Computed values

formula, space group, case, method, WF [eV]
copper titanium tin sulfide CuTiSn2S5, "Cmc21, No. 36", "(001) slab, top layer SnS, then S", r²SCAN+rVV10, 5.21